Pca2₁ Hf0.5Zr0.5O2 with 6.25% Yb on cation sites, compensated by vacancies on 1.56% of O sites, no applied stress, Hf15Zr15Yb2O63 quasirandom supercell (one configuration), homogeneous reversal via polar-spacer layer interchange | r2SCAN+rVV10 (remark: 4f levels left out) | volume per cation site at the transition state 33.75 Å^3 | calculated VBM–CBM gap (at the transition state) 4.15 eV
Er-substituted AlN in the layered hexagonal phase, kept flat, with Er at 41.7% cation-site occupancy, cell and ions relaxed to zero stress, single Al28Er20N48 SQS cell | r2SCAN+rVV10 | cell volume normalized per cation site 25.29 Å^3 | axial ratio c/a 1.280
wurtzite AlN with Si on 6.25% of the cation sites and compensating vacancies on 2.08% of the cation sites, stress-free, one quasi-random Al44Si3N48 cell, uniform polarization reversal through the layered hexagonal structure | r2SCAN+rVV10 | volume per cation site at the transition state 19.35 Å^3 | c/a ratio at the transition state 1.294 | calculated VBM–CBM gap (at the transition state) 3.65 eV
Gd-doped wurtzite AlN with Gd on 33.3% of cation sites, Al32Gd16N48 SQS (one configuration), (0001) film strained biaxially by 0%, homogeneous +P to -P or reverse switching through the layered hexagonal structure | r2SCAN+rVV10 (remark: 4f levels left out) | volume per cation site at the transition state 24.75 Å^3 | c/a ratio at the transition state 1.521 | calculated VBM–CBM gap (at the transition state) 1.87 eV